DFT results

Calculations on ZnAg₂SnS₄ (space group I222) with PET-OMAD-S (machine-learned potential) (remark: doubtful: it relaxed to a cell whose proportions differ from the given one's by over 8%) yield a Voigt–Reuss–Hill shear modulus of 15.56 GPa, a Young's modulus (Voigt–Reuss–Hill average) of 39.42 GPa, a ν_VRH of 0.267, a v_L (polycrystal) of 3.083 km s⁻¹, a shear sound speed (polycrystalline) of 1.738 km s⁻¹ and an elastic Debye temperature θ_D of 207.7 K.

With EAM (force field), we obtain for CoNiPt₂ (space group P-6m2) a Voigt–Reuss–Hill shear modulus of 56.40 GPa, a Young's modulus (Voigt–Reuss–Hill average) of 156.4 GPa, a C11 of 318.0 GPa, a C12 of 213.2 GPa, a C13 of 178.4 GPa and a C33 of 304.1 GPa.

With MACE-MPA-0 (machine-learned potential), we obtain for BaAlO₃ (space group Pm-3m) a Voigt–Reuss–Hill shear modulus of 62.41 GPa, a Young's modulus (Voigt–Reuss–Hill average) of 163.6 GPa, a C11 of 204.5 GPa, a C12 of 113.4 GPa, a C44 of 77.10 GPa and a ν_VRH of 0.310.

Calculations on Rh2CuAl (space group P2/m) with MACE-MPA-0 (machine-learned potential) yield a Voigt–Reuss–Hill shear modulus of 78.44 GPa, a Young's modulus (Voigt–Reuss–Hill average) of 205.7 GPa, a ν_VRH of 0.311, a v_L (polycrystal) of 5.626 km s⁻¹, a shear sound speed (polycrystalline) of 2.947 km s⁻¹ and an elastic Debye temperature θ_D of 410.9 K.

Calculations on NaInMoF₆ (space group P312) (cell parameters taken from NaInTiF₆) with DFT-PBEsol yield a Voigt–Reuss–Hill shear modulus of 8.24 GPa, a Young's modulus (Voigt–Reuss–Hill average) of 22.39 GPa, a C11 of 44.85 GPa, a C12 of 30.93 GPa, a C13 of 20.85 GPa and a C33 of 24.60 GPa.

Calculations on Pb₃BeSSe₃ (space group Cm) with DFT-PBEsol yield a Voigt–Reuss–Hill shear modulus of 12.08 GPa, a Young's modulus (Voigt–Reuss–Hill average) of 31.46 GPa, a ν_VRH of 0.302, a v_L (polycrystal) of 2.459 km s⁻¹ and a shear sound speed (polycrystalline) of 1.309 km s⁻¹.

Calculations on Ir₂Ta (space group Pnma) with SevenNet-0 (machine-learned potential) yield a Voigt–Reuss–Hill shear modulus of 30.95 GPa, a Young's modulus (Voigt–Reuss–Hill average) of 89.63 GPa, a ν_VRH of 0.448, a v_L (polycrystal) of 4.050 km s⁻¹, a shear sound speed (polycrystalline) of 1.244 km s⁻¹ and an elastic Debye temperature θ_D of 168.7 K.

Calculations on Cd₃Zn₂Se₅ (space group I-4m2) with PET-OMAD-S (machine-learned potential) yield a Voigt–Reuss–Hill shear modulus of 19.70 GPa, a Young's modulus (Voigt–Reuss–Hill average) of 52.79 GPa, a C11 of 85.73 GPa, a C12 of 29.90 GPa, a C13 of 47.64 GPa and a C33 of 72.90 GPa.

Calculations on CoRh₂Te₂Se₂ (space group Imma) with PET-OMAD-S (machine-learned potential) yield a Voigt–Reuss–Hill shear modulus of 28.65 GPa, a Young's modulus (Voigt–Reuss–Hill average) of 79.42 GPa, a ν_VRH of 0.386, a v_L (polycrystal) of 4.389 km s⁻¹, a shear sound speed (polycrystalline) of 1.891 km s⁻¹ and an elastic Debye temperature θ_D of 234.1 K.

Calculations on Pd₃Cu₂ (space group R-3m) with SevenNet-l3i5 (machine-learned potential) yield a Voigt–Reuss–Hill shear modulus of 54.82 GPa, a Young's modulus (Voigt–Reuss–Hill average) of 148.7 GPa, a C11 of 272.4 GPa, a C12 of 133.7 GPa, a C13 of 117.3 GPa and a C33 of 268.2 GPa.

Calculations on Rh₂CoBi (space group I4/mmm) with SevenNet-l3i5 (machine-learned potential) yield a Voigt–Reuss–Hill shear modulus of 43.05 GPa, a Young's modulus (Voigt–Reuss–Hill average) of 119.7 GPa, a C11 of 232.0 GPa, a C12 of 153.5 GPa, a C13 of 158.6 GPa and a C33 of 231.8 GPa.

Calculations on MgAl₂Ga (space group I-4m2) with MACE-MPA-0 (machine-learned potential) yield a Voigt–Reuss–Hill shear modulus of 19.34 GPa, a Young's modulus (Voigt–Reuss–Hill average) of 52.24 GPa, a C11 of 82.08 GPa, a C12 of 48.40 GPa, a C13 of 44.25 GPa and a C33 of 87.49 GPa.